{"formula": "InB4As5", "sg": "Imm2", "xc": "r²SCAN", "largest normal-mode wavenumber at the simulation cell's Brillouin-zone center [1/cm]": 665.9}
{"formula": "monoclinic In2AlGaSe4", "sg": "C2", "xc": "HSE06", "largest normal-mode wavenumber at the simulation cell's Brillouin-zone center [1/cm]": 383.7}
{"formula": "tetragonal GaAs", "sg": "P42/mnm", "xc": "PET-OMAD-S (machine-learned potential)", "largest normal-mode wavenumber at the simulation cell's Brillouin-zone center [1/cm]": 270.3}
{"formula": "MnFe2Al2In", "sg": "I4/mmm", "xc": "MACE-MPA-0 (machine-learned potential)", "remark": "doubtful: it relaxed to a cell whose proportions differ from the given one's by over 8%", "largest normal-mode wavenumber at the simulation cell's Brillouin-zone center [1/cm]": 303.7, "energy relative to the composition-weighted average of MnFe2Al3 and MnFe2In3 in their P4/mmm forms [meV per atom]": 62.62}
{"formula": "orthorhombic CsLiAg2Br4", "sg": "I222", "xc": "PBE0", "largest normal-mode wavenumber at the simulation cell's Brillouin-zone center [1/cm]": 289.2}
{"formula": "L10 FeCo", "sg": "P4/mmm", "xc": "MACE-MPA-0 (machine-learned potential)", "largest normal-mode wavenumber at the simulation cell's Brillouin-zone center [1/cm]": 275.2}
{"formula": "orthorhombic Cu2SiSe3", "sg": "Imm2", "xc": "PET-OMat-S (machine-learned potential)", "largest normal-mode wavenumber at the simulation cell's Brillouin-zone center [1/cm]": 409.5}
{"formula": "orthorhombic AgAlSeS", "sg": "I212121", "xc": "HSE06", "largest normal-mode wavenumber at the simulation cell's Brillouin-zone center [1/cm]": 429.9, "energy relative to the composition-weighted average of AgAlSe2 and AgAlS2 in their I-42d forms [meV per atom]": 5.573}